## gas-phase reaction AsH2Me → AsH2 + Me
a collision-limit estimate on r²SCAN-D4//PBE0-D3(BJ) results
remark: not checked against measurements
log10 of the upper limit to the high-pressure-limit rate constant (s⁻¹) at 200 °C: -9.0
log10 of the upper limit to the high-pressure-limit rate constant (s⁻¹) at 300 °C: -4.3
log10 of the upper limit to the high-pressure-limit rate constant (s⁻¹) at 400 °C: -1.1

## an O vacancy near the interface of GeO2 on Ge(001), 3.5 Å into the amorphous GeO2 from interface 2, at a site bonded to 2 Ge
TASK results
remark: one site in one model; the same calculation in HSE06 missed its lab check
effective correlation energy U_eff at charge state +1: -0.57 eV
effective correlation energy U_eff at charge state 0: 2.31 eV
effective correlation energy U_eff at charge state -1: 0.54 eV

## cubic IrAl (space group Pm-3m), freestanding [111]-oriented nanowire, 0.57 nm in diameter,, periodic Al5Ir5 cell of 10 atoms, current parallel to the wire, at 300 K
r2SCAN meta-GGA results
remark: not checked against measurements; gapped, so only thermal carriers conduct and the value is very unsure
ballistic conductance Gb: 0.654 G₀
G_ballistic/A: 0.196 ×10¹⁵ S/m²
ballistic G/A as a fraction of the bulk value: 0.635
bulk-normalized conductivity (CRTA, same τ as bulk): 0.163

## RuAl (space group Pm-3m), randomly placed Cl atoms on Ru sites, 2.8 per 100 lattice sites, or 6% of the Ru sites
DFT (PBEsol) results
density: 7.70 g/cm³
relative volume difference from the pristine crystal with the same number of sites (uncertain by 0.5 percentage points or more): 1.6 %

## Mn impurity at the bcc Mo Σ5 (310)[001] symmetric tilt GB, substitutional (Mo replaced), solute loading 6.37 atoms per nm²
DFT (PBEsol) results
remark: the functionals differ on the solute's moment
Mn impurity moment: 1.83 Bohr magnetons

## reaction Ru(CO)4(PH3)(g) + e⁻ → Ru(CO)3(PH3)⁻(g) + CO(g)
r²SCAN-D4//ωB97X-D3(BJ) results
remark: not checked against measurements
reaction threshold energy from thermochemistry at 0 K: -0.10 eV

## amorphous indium gallium zinc oxide with an atomic ratio of In:Ga:Zn = 1:1:2, Ga atom (with a share of the trapped electrons; neighbours O at 1.84, 1.86 and 1.90 Å; nearest metal Zn at 2.55 Å; 1.73 Å from the defect) at an O vacancy (charge 0; the missing O was bonded to 1 In, 1 Ga and 2 Zn; nearest metals Ga at 1.7 Å, Zn at 1.7 Å, In at 1.8 Å, Zn at 2.3 Å and In at 3.4 Å)
r²SCAN ΔSCF results
remark: not checked against measurements; a learned potential made the glass
Ga 2p BE shift vs. mean Ga BE of the defect-free film: -0.59 eV

## clean Ir(111) surface, Mo atom (in F5Mo; bonded to 5 F, and to Ir of the surface) of the adsorbed product of the step MoF6 → MoF5* + F*, surface coverage 0.98 nm⁻²
r²SCAN+rVV10 results
remark: the product may have lower forms
d_min(Mo–F): 1.84 angstrom
distance from Mo to its farthest bonded F neighbor: 2.16 angstrom
d(Mo–Ir_surf): 2.32 angstrom
height h above the top non-H atom of the adsorbate-free slab: 2.5 angstrom

## gas-phase formation of SiH2ClCH3 and Al(CH3)2Cl from SiH2Cl2 and Al(CH3)3 via ligand exchange
PW6B95-D3(BJ)//ωB97X-D3(BJ) results
remark: not checked against measurements
enthalpy of reaction at 298 K: -86.6 kJ mol⁻¹

## TiO2 in its rutile form, (110)-oriented film under -1% biaxial strain, space group Imma
DFT (PBEsol) results
remark: not checked against measurements
softest optical mode frequency at Γ (24 atoms per cell, LO-TO splitting not included): 26 1/cm
maximum optical phonon frequency at Γ (24-atom cell, LO–TO splitting neglected): 814 1/cm

## slab of Ge(110) whose top-layer atoms are each capped with one H, etch step (*Ge)(*GeH)2GeF + HF(g) + H2O(g) → (*Ge)(*GeH)GeF2 + *GeH2 + H2O(g) (HF breaking the Ge-Ge chain bond, with H2O as the proton's relay), computational cell spanning 1.36 nm² in the surface plane
r²SCAN+rVV10 results
ΔZPE‡ (relative to the adsorbed state): -0.13 eV
transition-state ZPVE relative to that of the separated reactants: 0.05 eV
ΔE_ZPE (coadsorption of both molecules, before reaction): 0.17 eV
zero-point vibrational energy (ZPVE) correction to the reaction energy, with reactants and products at infinite separation: 0.01 eV

## gaseous CuCp(OH2), name: aqua(cyclopentadienyl)copper
ωB97M-V//ωB97X-D3(BJ) results
C 2p character of the orbital vacated on vertical ionization: 73 %
Cu 3d character of the orbital vacated on vertical ionization: 25 %
rms radius of the hole orbital for vertical ionization: 1.8 angstrom

## CH3CN on the N/Ti-terminated (100) surface of TiN
RPBE//rev-vdW-DF2 results
remark: the same calculation in rev-vdW-DF2 missed its lab check
adsorption energy (negative values indicate binding): -0.19 eV
reaction energy to form it from the gases CH4, NH3 and H2: 3.30 eV

## hexagonal rhenium (space group P63/mmc), Mo_Re
RPBE on r²SCAN geometries results
remark: not checked against measurements
heat of solution of Mo from bulk molybdenum: 0.49 eV

## clean Si(001)-2×1 terminated by a monolayer of Ge, reaction Al (adatom) + Ge (top layer) → Al (top layer) + Ge (adatom) (an adatom's exchange into the top layer), cell cross-section 2.36 nm² parallel to the surface
RPBE//r²SCAN+rVV10 results
remark: not checked against measurements
activation barrier: 0.50 eV
reverse barrier: 0.49 eV

## pristine p(2×2)-reconstructed Si(100) with buckled dimers, intact adsorbed MeNH2, surface coverage 0.85 nm⁻²
r²SCAN on r²SCAN+rVV10 geometries results
vacuum-level shift upon adsorption (vs. the adsorbate-free surface): -0.94 eV

## a-SiO2 (normal density, bond-switching model), one He atom, transition-state structure in the ring of 7 Si and 7 O forming one cell's limiting constriction, whose centre lies 2.44 Å from the nearest atom of the undistorted network, shortest contact 2.47 Å from guest He to host O
r²SCAN+rVV10 results
remark: the glass is a bond-switching model
harmonic wavenumber ν̃ of the highest-frequency guest mode in a rigid glass matrix: 330 1/cm
ω_harm of the guest (2nd highest mode, fixed host): 250 1/cm

## rhombohedral Sb2Te3 (space group R-3m), Fe on Sb's site
r²SCAN+rVV10 with HSE06 band edges results
remark: this method missed its lab check
highest stable defect charge state: 0.00 e
lowest thermodynamically stable charge state: -1 e

## glassy InGaZnO4, O atom (bonded to 2 Ga and 1 Zn; to 1 In, 2 Ga and 1 Zn without the defect; 2.80 Å from the defect) at an O vacancy (charge 0; the missing O was bonded to 1 In, 1 Ga and 1 Zn; nearest metals In at 1.6 Å, Ga at 1.6 Å, Zn at 2.7 Å, Zn at 3.1 Å and Ga at 3.4 Å)
r2SCAN meta-GGA results
remark: such values missed their lab check; a learned potential made the glass
¹⁷O quadrupole coupling C_Q (eQV_zz/h): -3.81 MHz
η (EFG): 0.70

## rutile tin(IV) oxide, Ga_Sn–V_O, most stable geometry for each charge state
HSEsol results
remark: not checked against measurements
relaxation volume ΔV_rel of the +1 charge state, Fermi energy at the valence band edge: -3.7 Å³
defect relaxation volume in charge state +1 at EF = E_CBM: 4.9 Å³
strain derivative of the defect formation energy, dE_f/dε, for biaxial tension in the (001) plane, q = +1, EF at the VBM: 83 meV/%
formation energy strain slope, uniaxial tension ∥ [100], q = +1, EF − E_VBM = 0: 17 meV/%

## monoclinic BaIr2Si2 (space group P21/c), relaxed using the r2SCAN functional, b the shortest axis and a the longest
HSE06 + Boltzmann transport with a constant relaxation time results
remark: the same calculation in r2SCAN missed its lab check on Hall coefficients for a constant mean free path; so anisotropic that a polycrystal's value can lie far from the mean
295 K ordinary Hall coeff. (low field, avg. over directions, − for electrons, + for holes): 2.72 ×10⁻¹⁰ m³/C

## amorphous indium gallium zinc oxide with an atomic ratio of In:Ga:Zn = 4:2:3, O atom (bonded to 1 In, 2 Ga and 1 Zn; 2.95 Å from the defect) at interstitial H (charge -1; as a hydroxyl; nearest metals Ga at 2.4 Å, Zn at 2.6 Å, Zn at 2.8 Å, In at 2.9 Å and Ga at 3.0 Å)
HSE06 on r²SCAN geometries results
remark: such values missed their lab check; a learned potential made the glass; metals trap two of the electrons, and in HSE06 such forms are almost never as stable as charge +1; the sign means little, as η is near 1
¹⁷O quadrupole coupling C_Q (eQV_zz/h): 3.07 MHz

## amorphous indium gallium zinc oxide with an atomic ratio of In:Ga:Zn = 3:1:2, 12 O atoms (those within 4 Å of the defect) at interstitial H (charge -1; as H on metal; nearest metals Ga at 1.8 Å, In at 1.8 Å, Zn at 2.9 Å, In at 3.0 Å and In at 3.3 Å)
r2SCAN meta-GGA results
remark: not checked against measurements; a learned potential made the glass; usually not the lowest form at this charge; without the cell's charged background, about 0.2 eV higher per unit of positive charge
mean O 1s binding energy shift in the initial-state approximation, relative to the same atoms without the defect: -0.10 eV

## theta-aluminum(III) oxide, V_Al–V_O, charge 0, spin 1/2, on the Al site with 4 O at a mean 1.77 Å and the O site with 3 Al at a mean 1.83 Å, about Cs symmetry, nucleus: Al with 4 O at 1.75 to 1.80 Å, 4.32 Å from the atom with the most spin, mean of 2 alike
DD-PBE0 on HSE06 geometries results
remark: the isotropic part lacks core polarization
isotropic ²⁷Al HFCC: 0.56 MHz
²⁷Al anisotropic hyperfine constant b (A∥ = a + 2b): 0.32 MHz

## In-As bond breaking by OH⁻(aq) in InAs modeled as an In(OH)2(H2O)-AsH2 cluster, 3 extra explicit H2O, [etchant] = 1 M, hydrolysis pathway
r²SCAN-D4/SMD//B3LYP-D4 results
remark: this method missed its lab check; no saddle was found, so a constrained structure stands in for it; includes the metal's uptake of water; the metal may hold too few waters
Gibbs energy of the first transition state relative to the separated reactants (In-As breaks, 25 °C): 64.7 kJ/mol

## reaction Ti(CH3CH(CH2)CH3)CpCl2* + H* → TiCpCl2* + CH3CH(CH3)CH3* on Al-terminated γ-TiAl(110)
r²SCAN+rVV10//rev-vdW-DF2 results
remark: the same calculation in rev-vdW-DF2 missed its lab check; the barrier may be far too high, as the path may not begin at the reactant's lowest pose; the slab's lower magnetic state isn't used
Ea relative to separately adsorbed reactants: 1.46 eV

## B-ditantalum pentoxide, In_Ta
DD-RSH-CAM results
acceptor ionization energy (0/-): 1.37 eV
(0/-) charge transition level below the CBM: 4.28 eV
(-/2-) charge transition level above the VBM: 2.18 eV
(-/2-) charge transition level below the CBM: 3.48 eV

## the reaction Al(Me-amd)* → Al* + Me-amd* on Rh(111), Me-amd: N,N'-dimethylacetamidinate
harmonic transition-state theory on r²SCAN+rVV10//rev-vdW-DF2 results
remark: the same calculation in rev-vdW-DF2 missed its lab check on barriers; the slab's lower magnetic state isn't used
log10 of the forward rate coefficient in s⁻¹ at 200 °C: 2.5
log10 of the forward rate coefficient in s⁻¹ at 300 °C: 3.8
log10 of the forward rate coefficient in s⁻¹ at 400 °C: 4.8
log10 of the backward rate constant in site⁻¹ s⁻¹ at 300 °C and unit coverages: 9.8

## hydroxylated wurtzite ZnO(0001), with 5.6 bridging OH per nm², surface Zn atom (bonded to 4 O; 1.2 Å below the adsorbate-free surface's top heavy atom; one of 4 alike) beside reacted SiMe3Cl (split into C3H9Si (on O) and Cl (on Zn)), coverage 0.92 per nm²
HSE06 ΔSCF on r²SCAN+rVV10 geometries results
remark: its lab check passed, but had no case like this; the slab has an unscreened polarization field; the slab's own field lowers the top's lines by roughly 0.2 eV against the substrate's; other products may be lower
binding energy offset of the zinc 2p3/2 photoemission peak from the substrate's own peak: 0.47 eV

## amorphous In-Ga oxide (In:Ga = 1:1), In atom (neighbours O at 2.01, 2.06, 2.09, 2.27 and 2.54 Å; nearest metal Ga at 3.30 Å; 3.92 Å from the defect) at an O vacancy holding one H (charge 0; as H on metal; the missing O was bonded to 1 In and 2 Ga; nearest metals In at 1.6 Å, Ga at 2.0 Å, Ga at 2.7 Å, Ga at 3.5 Å and In at 3.7 Å)
r2SCAN meta-GGA results
remark: a learned potential made the glass; this form is never the stable one in HSE06
s-orbital spin population in the atom's PAW sphere: 0.002 electrons
p-electron spin moment of the atom within its PAW sphere: 0.001 electrons
d-orbital spin population in the atom's PAW sphere: 0.001 electrons

## CH3C* on Pt(111)
rev-vdW-DF2 results
net charge of the adsorbed species by Bader analysis: -0.03 e
adsorbate-induced work function change, one adsorbate per 1.29 nm²: -0.47 eV
top harmonic vibrational frequency of the adsorbed species: 2996 1/cm

## Cl-terminated Si(001)-(2×1), neutral As atom on Si's site, cell cross-section 2.36 nm² parallel to the surface
r²SCAN+rVV10 results
average bond length between As in the outermost atomic layer and its host neighbors: 2.45 angstrom
average arsenic–host bond length (arsenic in the second atomic layer): 2.43 angstrom
mean length of the As atom's bonds to the host (in the third atomic layer (between the dimer rows)): 2.45 Å
mean length of the As atom's bonds to the host (in the third atomic layer (under a dimer row)): 2.41 Å
mean length of the As atom's bonds to the host (in the fourth atomic layer (between the dimer rows)): 2.45 Å
mean length of the As atom's bonds to the host (in the fourth atomic layer (under a dimer row)): 2.41 Å